DFT results

Compound & Symmetry & Method & Hole mass (harmonic mean over directions) [m_e] & Energy of mixing from Hf5SSe9 and Zr5SSe9 in the Cm structure [meV/atom] \\
\hline
Hf2Zr3SSe9 & Cm & r2SCAN+D3(BJ) & 0.567 & 0.118 \\